DFT results

With DFT (r²SCAN), we obtain for MnFeH<sub>4</sub> [P1] (start: r²SCAN) a r²SCAN bandgap before the G₀W₀ correction of 0.73 eV.

Calculations on Mg<sub>2</sub>TaN<sub>3</sub> [C2/c] with r²SCAN yield an ionisation energy of a hydrogen-like donor of 44.3 meV, an effective donor Bohr radius a<sub>D</sub> of 9.8 Å and a static dielectric constant for point-charge screening of 17.4.

Calculations on a (001) slab of KCu<sub>5</sub>Si<sub>3</sub> [Cmcm] with GGA-PBEsol yield a workfunction of 2.54 eV.

Calculations on a (211) slab of B2 YIr [Pm-3m] with r²SCAN yield a workfunction of 3.21 eV.

Calculations on the (101) surface of Ag16Mg7SnGe8Se32 [P-4] with r²SCAN yield a surface energy γ of 0.38 J m-2.

With r²SCAN, we obtain for a (001) slab of Li<sub>2</sub>Hf<sub>3</sub>N<sub>4</sub> [Immm] a workfunction of 2.48 eV.

With r²SCAN, we obtain for Pt<sub>2</sub>Si<sub>3</sub> [P-6m2] a bulk modulus of 155 GPa.

Calculations on Ac2CoSi [P-3m1] with r²SCAN+rVV10 (remark: the magnetic order is undecided) yield a magnetic moment per atom of 0.07 μB per atom.